Computed values

r²SCAN gives CuNi5Sb2 in I4/mmm a mass density of 9.701 g cm⁻³, an average nearest-neighbor distance ⟨d_NN⟩ of 2.619 Å, a unit-cell edge length a of 5.299 Å, a lattice parameter c of 7.321 Å, an average nearest-neighbor distance around Ni (CN = 12) of 2.629 Å and an average nearest-neighbor distance around Cu (CN = 12) of 2.629 Å.
PBEsol predicts that Sr₂LaYO₈ in Cm, No. 8 has a mass density of 4.869 g cm⁻³, an average nearest-neighbor distance ⟨d_NN⟩ of 1.971 Å, a unit-cell edge length a of 14.37 Å, a unit-cell parameter b of 3.920 Å, a lattice parameter c of 6.931 Å and a conventional unit-cell parameter β of 112.0 degrees.
r²SCAN gives Sr₄Cu₄Sc₃AlN₄ in I4mm, No. 107 a mass density of 4.449 g cm⁻³, an average nearest-neighbor distance ⟨d_NN⟩ of 2.217 Å, a unit-cell edge length a of 5.488 Å, a lattice parameter c of 20.39 Å, a mean nearest-neighbour (NN) separation for aluminum of 1.793 Å and a mean nearest-neighbour (NN) separation for scandium of 1.931 Å.
r²SCAN gives Hf₂VGe₂ in P4/mbm, No. 127 a mass density of 10.70 g cm⁻³, an average nearest-neighbor distance ⟨d_NN⟩ of 2.594 Å, a unit-cell edge length a of 6.713 Å, a lattice parameter c of 3.809 Å and an average nearest-neighbor distance around V (CN = 4) of 2.620 Å.